First-principles data

formula	symmetry	method	lowest optical phonon at the zone centre (negative if imaginary) [cm⁻¹]
NbWHfC3	P3m1	rev-vdW-DF2	82.01